DFT results

monoclinic Sb4Se3Te3 (space group Cm), substitutional P impurity at the Te site (PTe) (site 2 of 3), 1/9 substitution; rVV10; lattice constant a 7.337 Å; lattice constant b 4.214 Å; lattice constant c 19.84 Å; mean distance from the doped site to its 3 nearest neighbours 2.666 Å; change in volume per atom -1.820 %
tetragonal MgLa2CBi (space group P4/mmm), substitutional In impurity at the Mg site (InMg), 1/6 substitution; r2SCAN meta-GGA; lattice constant a 5.352 Å; lattice constant c 4.466 Å; mean distance from the doped site to its 2 nearest neighbours 2.359 Å; change in volume per atom 0.330 %
Ti2TaZn6 (space group P6/mmm); r2SCAN meta-GGA; lattice constant a 7.302 Å; lattice constant c 2.911 Å; density 8.265 g/cm³; mean distance to the nearest neighbour 2.559 Å; shortest distance between two atoms 2.420 Å
orthorhombic NiPt (space group Pmc21), substitutional Pd impurity at the Ni site (PdNi) (next to 6 Ni and 6 Pt), 1/12 substitution; r2SCAN meta-GGA; lattice constant a 3.763 Å; lattice constant b 8.015 Å; lattice constant c 5.339 Å; mean distance from the doped site to its 12 nearest neighbours 2.677 Å; change in volume per atom 1.618 %
tetragonal RuAl2 (space group I4/mmm), substitutional Co impurity at the Al site (CoAl), 1/32 substitution; r2SCAN meta-GGA; lattice constant a 3.111 Å; lattice constant c 8.475 Å; mean distance from the doped site to its 14 nearest neighbours 2.770 Å; change in volume per atom -0.363 %
GeBi4Te7 (space group P-3m1), Se substituting for Te (site 3 of 4), 3.57% Se; r²SCAN+rVV10; lattice constant a 4.348 Å; lattice constant c 24.39 Å; mean distance from the doped site to its 3 nearest neighbours 2.881 Å; change in volume per atom -0.531 %
monoclinic MgCdHg3Te5 (space group Cm); r2SCAN meta-GGA; lattice constant a 8.030 Å; lattice constant b 13.91 Å; lattice constant c 19.04 Å
α-B (space group R-3m); r2SCAN meta-GGA; lattice constant a 4.899 Å; lattice constant c 12.51 Å [measured: a = 4.908, c = 12.567 Å (α-rhombohedral, hexagonal cell)]